Relaxed structures from a DFT study of interstitial Li at the C core of the 90° Shockley partial in SiC (F-43m)

They can include metastable forms and reference structures, such as a clean host or a free molecule. Learned potentials proposed many of the starting structures, and made any amorphous part.

The defect in the dipole's cell (C288LiSi288, charge -1), relaxed in r2SCAN:
577
Lattice="15.0888 -15.1411 0.0158 16.9147 15.1411 -0.0209 0 0 12.3218" pbc="T T T"
Si 17.46 -12.282 0.012
C 12.054 -10.414 0.011
Si 13.837 -9.773 0.01
C 8.442 -7.878 0.017
C 13.821 -7.883 0.006
Si 15.606 -7.25 0.006
C 15.641 -5.365 0.005
C 20.922 -5.38 0.006
Si 22.692 -4.788 0.023
Si 6.603 -4.693 0.011
Si 17.426 -4.73 0.003
C 22.747 -2.9 0.026
C 27.846 -2.918 0.01
C 6.527 -2.802 0.006
C 17.534 -2.844 0
Si 2.878 -2.196 0.012
Si 14.033 -2.199 0.001
C 2.618 -0.308 0.033
C 14.296 -0.315 0.002
Si 0.817 0.322 0.008
Si 6.054 0.362 0.016
C 16.282 2.213 -0.003
C 27.274 2.16 0.019
Si 18.079 2.844 -0.006
Si 29.052 2.836 0.001
Si 12.829 2.894 -0.001
C 18.157 4.737 0
C 23.551 4.684 0.025
C 12.869 4.763 0.005
Si 25.348 5.344 0.01
Si 14.633 5.374 0.002
Si 19.949 5.357 0.004
C 9.339 7.242 -0.003
C 14.638 7.255 0.006
C 19.969 7.257 0.002
Si 11.104 7.847 0.019
Si 16.403 7.885 0
Si 21.757 7.892 0.007
C 11.081 9.713 0.048
C 16.365 9.774 -0.002
C 21.733 9.793 -0.004
Si 12.828 10.349 0.007
Si 18.131 10.408 -0.006
C 18.032 12.299 -0.013
Si 14.473 12.903 -0.014
Si 10.918 0.494 0.138
Si 23.531 2.761 0.066
Si 24.514 -2.347 0.184
C 25.059 -0.519 0.65
Si 8.82 0.502 1.164
C 26.595 -0.5 1.325
C 9.41 -2.734 1.448
C 13.055 -12.936 1.55
C 14.737 -10.406 1.549
C 20.03 -10.366 1.53
Si 16.505 -9.767 1.548
C 11.128 -7.886 1.546
C 16.488 -7.885 1.545
C 21.773 -7.881 1.537
Si 12.928 -7.249 1.548
Si 18.257 -7.247 1.543
C 12.964 -5.354 1.547
C 18.287 -5.368 1.543
C 7.55 -5.296 1.547
Si 20.058 -4.75 1.546
Si 9.369 -4.659 1.509
Si 14.769 -4.727 1.544
C 20.144 -2.868 1.539
C 14.877 -2.838 1.547
Si 11.341 -2.152 1.525
Si 16.691 -2.203 1.539
C 22.168 -0.38 1.49
C 16.937 -0.317 1.524
Si 18.755 0.313 1.496
Si 30.178 0.312 1.517
C 3.261 2.229 1.533
C 13.651 2.22 1.541
C 18.963 2.203 1.526
C 8.45 2.317 1.465
Si 15.43 2.848 1.54
Si 20.789 2.809 1.532
Si 4.984 2.905 1.516
Si 10.204 2.944 1.524
C 15.499 4.738 1.542
C 20.849 4.713 1.541
C 26.243 4.669 1.539
C 10.221 4.794 1.538
Si 6.697 5.403 1.507
Si 11.992 5.377 1.544
Si 17.278 5.367 1.54
C 17.293 7.261 1.541
C 22.668 7.255 1.548
Si 13.75 7.869 1.548
Si 19.073 7.891 1.54
C 19.043 9.789 1.536
Si 15.465 10.392 1.538
Si 20.823 10.431 1.535
C 15.372 12.28 1.527
Si 17.112 12.929 1.525
C 16.889 14.821 1.521
Si 14.817 -12.292 1.552
Si 11.13 -9.798 1.552
Si 23.543 -7.295 1.55
Si 7.544 -7.226 1.558
C 23.539 -5.446 1.559
Si 25.29 -4.847 1.629
C 3.826 -2.812 1.556
Si 21.912 -2.271 1.555
Si 26.967 -2.339 1.561
Si 5.614 -2.143 1.568
C 5.338 -0.256 1.613
C 11.761 -0.299 1.589
Si 3.485 0.344 1.565
Si 13.506 0.327 1.559
Si 26.264 2.735 1.561
Si 22.652 5.334 1.567
C 11.99 7.242 1.556
C 13.715 9.748 1.55
C 25.265 -3.003 1.723
C 24.38 2.108 1.654
Si 23.902 0.234 1.887
C 9.096 -0.277 2.893
Si 8.605 -2.105 3.021
C 29.28 -0.337 3.014
Si 21.326 0.271 3.018
Si 27.406 0.265 2.97
Si 7.581 2.947 3.014
C 7.58 4.802 3.042
C 15.716 -12.926 3.09
Si 17.467 -12.284 3.093
C 12.049 -10.422 3.089
C 17.394 -10.402 3.087
Si 13.834 -9.777 3.088
Si 19.149 -9.757 3.081
C 8.441 -7.881 3.095
C 13.821 -7.888 3.086
C 19.128 -7.887 3.082
Si 15.604 -7.252 3.085
Si 20.891 -7.272 3.08
Si 10.237 -7.225 3.084
C 15.641 -5.367 3.084
C 20.899 -5.415 3.085
C 10.257 -5.303 3.07
Si 22.662 -4.846 3.092
Si 12.081 -4.703 3.086
Si 17.425 -4.731 3.082
Si 6.655 -4.635 3.093
C 22.671 -3.019 3.089
C 27.85 -2.906 3.107
C 12.164 -2.807 3.095
C 17.53 -2.848 3.079
C 6.646 -2.669 3.092
Si 2.87 -2.198 3.089
Si 14.025 -2.191 3.089
Si 19.314 -2.221 3.076
C 2.624 -0.306 3.088
C 14.3 -0.311 3.11
C 19.541 -0.333 3.054
Si 0.826 0.324 3.072
Si 10.873 0.347 3.09
Si 16.104 0.321 3.084
C 11.018 2.238 3.059
C 16.289 2.212 3.077
C 21.658 2.159 3.094
C 27.243 2.163 3.065
C 5.823 2.352 3.068
Si 18.086 2.841 3.071
Si 29.033 2.824 3.061
Si 12.795 2.851 3.075
C 12.85 4.735 3.083
C 18.163 4.737 3.077
C 23.547 4.686 3.126
Si 25.348 5.336 3.084
Si 9.344 5.397 3.073
Si 14.623 5.36 3.082
Si 19.957 5.36 3.081
C 14.631 7.245 3.086
C 9.338 7.251 3.082
C 19.978 7.267 3.079
Si 11.108 7.841 3.103
Si 16.399 7.88 3.081
Si 21.771 7.906 3.083
C 11.091 9.695 3.132
C 16.361 9.771 3.078
C 21.764 9.83 3.075
Si 12.827 10.352 3.097
Si 18.126 10.405 3.075
C 18.027 12.296 3.066
Si 14.467 12.914 3.059
Si 6.018 0.501 3.215
Si 23.523 2.765 3.182
Si 24.35 -2.352 3.27
C 23.839 -0.516 3.733
Si 8.111 0.509 4.249
C 22.297 -0.502 4.404
C 8.439 2.321 4.549
C 13.041 -12.939 4.621
Si 14.812 -12.297 4.627
C 14.734 -10.41 4.628
C 20.029 -10.363 4.63
Si 11.149 -9.774 4.628
Si 16.503 -9.77 4.627
C 11.138 -7.873 4.623
C 16.485 -7.887 4.625
C 21.775 -7.88 4.621
Si 18.254 -7.251 4.622
Si 23.544 -7.285 4.637
Si 7.543 -7.226 4.635
Si 12.933 -7.245 4.623
C 12.969 -5.353 4.621
C 18.282 -5.375 4.623
C 23.541 -5.429 4.644
C 7.55 -5.299 4.632
Si 20.052 -4.764 4.622
Si 9.366 -4.662 4.621
Si 14.772 -4.728 4.624
C 20.128 -2.891 4.62
C 3.808 -2.83 4.624
C 14.883 -2.844 4.623
C 9.403 -2.735 4.619
Si 21.894 -2.329 4.61
Si 26.958 -2.276 4.634
Si 16.692 -2.203 4.619
Si 5.579 -2.145 4.628
C 26.734 -0.38 4.552
C 16.937 -0.319 4.619
Si 3.422 0.336 4.646
Si 13.442 0.338 4.645
Si 18.73 0.317 4.599
Si 30.156 0.31 4.573
C 3.254 2.229 4.623
C 13.64 2.221 4.62
C 18.95 2.207 4.615
Si 15.427 2.844 4.616
Si 20.768 2.824 4.617
Si 26.334 2.815 4.626
Si 4.98 2.911 4.62
Si 10.198 2.899 4.598
C 15.497 4.736 4.621
C 20.842 4.724 4.625
C 26.278 4.715 4.619
C 10.217 4.766 4.609
Si 22.643 5.346 4.644
Si 6.698 5.401 4.593
Si 11.987 5.366 4.626
Si 17.278 5.364 4.618
C 11.988 7.234 4.639
C 17.292 7.257 4.62
C 22.665 7.262 4.629
Si 13.749 7.863 4.628
Si 19.071 7.886 4.619
C 13.717 9.741 4.63
C 19.039 9.782 4.614
Si 15.464 10.393 4.617
Si 20.818 10.422 4.614
C 15.37 12.286 4.605
Si 17.113 12.931 4.603
C 16.889 14.824 4.586
Si 25.298 -4.832 4.684
C 25.277 -2.978 4.74
Si 11.299 -2.154 4.652
C 5.165 -0.282 4.682
C 11.578 -0.269 4.693
C 24.556 2.143 4.739
Si 24.985 0.261 4.944
C 7.826 -0.282 5.96
Si 21.482 0.261 6.035
Si 19.322 -2.22 6.15
Si 8.325 -2.137 6.094
C 19.623 -0.337 6.098
C 29.359 -0.339 6.131
Si 27.566 0.267 6.082
C 21.686 2.159 6.135
C 5.874 2.257 6.145
Si 29.054 2.838 6.149
Si 7.59 2.933 6.102
C 7.579 4.79 6.128
Si 9.346 5.385 6.148
C 18.032 12.299 6.147
Si 14.471 12.905 6.146
C 15.708 -12.927 6.172
Si 17.459 -12.282 6.173
C 12.055 -10.412 6.17
C 17.393 -10.397 6.168
Si 13.838 -9.772 6.169
Si 19.147 -9.74 6.162
C 8.442 -7.877 6.176
C 13.821 -7.883 6.167
C 19.133 -7.869 6.163
Si 15.605 -7.25 6.166
Si 20.902 -7.253 6.161
Si 10.24 -7.235 6.162
C 15.64 -5.365 6.166
C 20.922 -5.381 6.166
C 10.271 -5.328 6.15
Si 22.692 -4.789 6.182
Si 6.603 -4.693 6.171
Si 12.091 -4.712 6.162
Si 17.424 -4.731 6.163
C 22.747 -2.902 6.184
C 27.844 -2.915 6.172
C 6.527 -2.802 6.167
C 12.195 -2.825 6.16
C 17.531 -2.845 6.16
Si 2.878 -2.196 6.172
Si 14.033 -2.199 6.162
C 2.617 -0.308 6.193
C 14.295 -0.315 6.163
Si 0.816 0.322 6.165
Si 16.093 0.323 6.151
Si 6.054 0.362 6.177
C 16.281 2.212 6.158
C 27.276 2.165 6.152
C 11.074 2.343 6.153
Si 18.078 2.843 6.153
Si 23.528 2.764 6.21
Si 12.829 2.894 6.16
C 18.157 4.737 6.16
C 23.549 4.686 6.188
C 12.869 4.763 6.166
Si 25.347 5.346 6.157
Si 14.633 5.373 6.163
Si 19.948 5.357 6.163
C 9.339 7.242 6.158
C 14.638 7.255 6.167
C 19.969 7.257 6.162
Si 11.104 7.848 6.181
Si 16.403 7.885 6.161
Si 21.757 7.892 6.166
C 11.081 9.714 6.209
C 16.365 9.774 6.157
C 21.733 9.793 6.157
Si 12.827 10.352 6.168
Si 18.131 10.408 6.154
Si 24.516 -2.336 6.326
Si 10.919 0.494 6.299
C 25.045 -0.506 6.751
Si 8.82 0.502 7.325
C 26.588 -0.487 7.486
C 9.41 -2.734 7.61
C 22.124 -0.395 7.643
C 8.45 2.318 7.626
C 13.05 -12.936 7.709
Si 14.817 -12.291 7.712
C 14.736 -10.406 7.709
C 20.03 -10.366 7.691
Si 11.139 -9.789 7.709
Si 16.505 -9.768 7.708
C 11.13 -7.882 7.707
C 16.487 -7.885 7.706
C 21.774 -7.881 7.698
Si 23.544 -7.294 7.711
Si 7.544 -7.226 7.718
Si 12.93 -7.247 7.709
Si 18.257 -7.248 7.704
C 12.964 -5.353 7.708
C 18.285 -5.37 7.704
C 23.539 -5.444 7.72
C 7.55 -5.296 7.708
Si 20.056 -4.754 7.706
Si 9.369 -4.659 7.67
Si 14.769 -4.727 7.705
C 20.137 -2.872 7.699
C 3.826 -2.811 7.716
C 14.877 -2.839 7.708
Si 21.903 -2.287 7.711
Si 26.961 -2.333 7.717
Si 11.341 -2.152 7.686
Si 16.69 -2.203 7.7
Si 5.614 -2.143 7.729
C 16.935 -0.318 7.686
Si 3.484 0.344 7.725
Si 13.507 0.326 7.72
Si 18.751 0.313 7.657
Si 30.188 0.313 7.667
C 3.26 2.229 7.695
C 13.652 2.22 7.702
C 18.959 2.202 7.687
Si 15.43 2.847 7.7
Si 20.78 2.81 7.686
Si 26.305 2.784 7.663
Si 4.984 2.906 7.677
Si 10.204 2.944 7.685
C 15.499 4.737 7.703
C 20.847 4.714 7.701
C 26.247 4.685 7.694
C 10.221 4.795 7.699
Si 22.648 5.339 7.723
Si 6.697 5.403 7.668
Si 11.993 5.377 7.705
Si 17.278 5.367 7.701
C 11.99 7.243 7.718
C 17.293 7.261 7.702
C 22.667 7.257 7.709
Si 13.75 7.869 7.709
Si 19.073 7.891 7.701
C 13.715 9.75 7.711
C 19.043 9.789 7.697
Si 15.466 10.39 7.698
Si 20.824 10.431 7.696
C 15.373 12.278 7.686
Si 17.114 12.928 7.685
C 16.892 14.821 7.68
Si 25.288 -4.842 7.787
C 5.337 -0.256 7.774
C 11.761 -0.299 7.751
C 24.363 2.108 7.809
C 25.261 -2.995 7.876
Si 23.835 0.195 7.949
C 9.096 -0.277 9.054
Si 27.49 0.226 9.137
C 12.046 -10.423 9.249
C 17.394 -10.402 9.248
Si 13.835 -9.778 9.249
Si 19.149 -9.757 9.242
C 13.82 -7.888 9.247
C 19.129 -7.886 9.243
Si 15.605 -7.253 9.246
Si 20.891 -7.271 9.241
Si 10.238 -7.224 9.245
C 15.641 -5.367 9.245
C 20.899 -5.413 9.246
C 10.257 -5.303 9.231
Si 12.081 -4.703 9.247
Si 17.425 -4.732 9.243
C 22.672 -3.014 9.249
C 17.53 -2.848 9.24
Si 19.313 -2.223 9.238
Si 8.605 -2.105 9.182
C 2.625 -0.306 9.249
C 19.539 -0.334 9.217
C 29.311 -0.347 9.178
Si 0.828 0.324 9.233
Si 16.104 0.32 9.246
Si 21.317 0.271 9.185
C 11.018 2.238 9.22
C 16.288 2.212 9.238
C 27.233 2.156 9.22
C 5.823 2.352 9.229
Si 18.085 2.841 9.233
Si 29.038 2.825 9.222
Si 7.581 2.947 9.175
Si 12.796 2.851 9.236
C 12.85 4.735 9.244
C 18.162 4.737 9.238
C 7.58 4.802 9.203
Si 25.349 5.337 9.247
Si 9.344 5.398 9.234
Si 14.623 5.36 9.243
Si 19.956 5.361 9.242
C 14.631 7.245 9.246
C 9.338 7.253 9.243
C 19.978 7.267 9.24
Si 16.399 7.88 9.242
Si 21.771 7.907 9.245
C 16.362 9.77 9.239
C 21.764 9.831 9.236
Si 18.127 10.405 9.235
C 18.027 12.296 9.227
Si 14.475 12.9 9.221
C 15.714 -12.926 9.251
Si 17.466 -12.283 9.254
C 8.442 -7.883 9.256
Si 22.663 -4.844 9.253
Si 6.655 -4.635 9.254
C 27.849 -2.899 9.266
C 12.164 -2.807 9.256
C 6.646 -2.669 9.253
Si 2.871 -2.198 9.25
Si 14.025 -2.192 9.251
C 14.301 -0.311 9.272
Si 10.873 0.347 9.251
Li 25.402 1.234 9.256
C 21.644 2.161 9.253
Si 23.475 2.789 9.336
C 23.544 4.691 9.287
Si 11.107 7.844 9.264
C 11.09 9.701 9.291
Si 12.827 10.354 9.257
Si 24.353 -2.35 9.425
Si 6.018 0.501 9.376
C 23.855 -0.503 9.888
Si 8.111 0.509 10.41
C 22.308 -0.493 10.562
C 26.729 -0.372 10.714
Si 30.17 0.31 10.745
C 8.439 2.321 10.71
C 16.895 14.823 10.749
C 13.035 -12.94 10.785
Si 14.811 -12.296 10.79
C 14.733 -10.41 10.79
C 20.029 -10.362 10.791
Si 11.154 -9.769 10.793
Si 16.504 -9.77 10.788
C 11.139 -7.871 10.784
C 16.485 -7.887 10.787
C 21.776 -7.879 10.782
Si 18.254 -7.25 10.784
Si 23.544 -7.284 10.798
Si 7.544 -7.227 10.799
Si 12.935 -7.244 10.785
C 12.969 -5.353 10.782
C 18.283 -5.374 10.784
C 23.541 -5.427 10.806
C 7.55 -5.3 10.793
Si 20.054 -4.762 10.784
Si 25.297 -4.83 10.846
Si 9.367 -4.662 10.783
Si 14.772 -4.727 10.785
C 20.133 -2.888 10.781
C 3.808 -2.83 10.785
C 14.884 -2.844 10.784
C 9.403 -2.735 10.78
Si 21.899 -2.324 10.773
Si 26.958 -2.279 10.799
Si 11.299 -2.154 10.813
Si 16.693 -2.203 10.781
Si 5.579 -2.145 10.789
C 5.165 -0.282 10.843
C 16.939 -0.319 10.782
Si 3.422 0.336 10.808
Si 13.442 0.338 10.806
Si 18.733 0.317 10.765
C 3.254 2.229 10.783
C 13.64 2.221 10.781
C 18.949 2.208 10.777
Si 15.427 2.844 10.777
Si 20.763 2.826 10.785
Si 26.357 2.843 10.841
Si 4.98 2.911 10.781
Si 10.198 2.899 10.759
C 15.497 4.736 10.782
C 20.841 4.725 10.786
C 26.28 4.723 10.786
C 10.217 4.767 10.77
Si 22.641 5.349 10.811
Si 6.699 5.401 10.754
Si 11.987 5.367 10.787
Si 17.278 5.364 10.779
C 11.988 7.235 10.799
C 17.292 7.257 10.781
C 22.665 7.263 10.79
Si 13.75 7.863 10.788
Si 19.071 7.886 10.78
C 13.717 9.741 10.79
C 19.039 9.782 10.775
Si 15.465 10.39 10.779
Si 20.818 10.422 10.775
C 15.373 12.283 10.767
Si 17.115 12.929 10.765
C 25.274 -2.972 10.904
C 11.578 -0.269 10.854
C 24.568 2.129 10.905
Si 24.959 0.208 11.214
C 7.826 -0.283 12.121
Si 21.501 0.265 12.213
C 15.708 -12.927 12.332
C 17.393 -10.397 12.329
Si 19.147 -9.74 12.323
C 19.134 -7.868 12.324
Si 20.902 -7.252 12.323
Si 10.24 -7.236 12.326
C 10.271 -5.328 12.312
Si 12.091 -4.713 12.323
C 12.195 -2.825 12.321
Si 19.327 -2.217 12.313
Si 8.325 -2.137 12.255
C 19.634 -0.336 12.262
C 29.363 -0.341 12.291
Si 16.093 0.323 12.312
Si 27.573 0.265 12.253
C 21.689 2.162 12.295
C 5.874 2.257 12.305
C 11.074 2.343 12.314
Si 7.59 2.933 12.263
C 7.579 4.79 12.288
Si 9.346 5.385 12.309
